1. cubic PdSeS (P2₁3): r2SCAN meta-GGA (remark: doubtful: the cell and its end members may not have kept one structure) formation energy referenced to the Pa3̄ phases of PdSe₂ and PdS₂ 20.02 meV atom⁻¹
2. rhombohedral ordered PdSe₀.₂₅S₁.₇₅ (R3): PET-OMat-S (machine-learned potential) (remark: doubtful: the cell and its end members may not have kept one structure) formation energy referenced to the Pa3̄ phases of PdSe₂ and PdS₂ 8.210 meV atom⁻¹